| formula | space group | method | volume per atom [Å3/atom] |
|---|---|---|---|
| InHgY3Br12 | C2 | r2SCAN+rVV10 | 35 |